Computed values

Ge3HfO8 in Immm, #71, -0.75% uniaxial strain along [010] by GLLB-SC → hole effective mass (harmonic mean over directions) 1.820 mₑ
In5BN6 in Cm, #8 by GFN1-xTB (tight binding) (remark: without LO-TO splitting) → highest optical phonon frequency at Γ 925 cm⁻¹